First-principles data

compound & case & theory & remark & separation between the attacked Ge and the departing Ge [Å] & Ge–H attack distance (target atom to the attacking atom of the molecule) [Å] & distance d(H–H) between the molecule's attacking atom and the atom being transferred [Å] & r(leaving Ge···transferred H) [Å] \\
\hline
amorphous GeSe & reaction Ge-Ge + H2 → Ge-H + H-Ge of one molecule with one Ge-Ge bond, at one 2.7 Å bond picked for a low transition state, with the attacked Ge bonded to 3 Se and 1 Ge, and the leaving Ge to 2 Se and 2 Ge at angles of 101°, 113° and 127° to the bond, in the product & r²SCAN+rVV10 & a learned potential made the glass; other bonds change too & 4.38 & 1.55 & 1.34 & 1.56 \\